Calculated properties

r²SCAN+rVV10 gives clean 4H-SiC(11-20) after uptake of 0.9 HF/nm² (1.07 nm² surface cell) (remark: from a provisional projection) an average C-Si back-bond ICOHP before surface modification (bonds that stay intact, surface C that receives 1 added H) of -8.53 eV and a mean ICOHP of remaining carbon–silicon back bonds after the modification at surface C attached to 1 added H of -7.29 eV.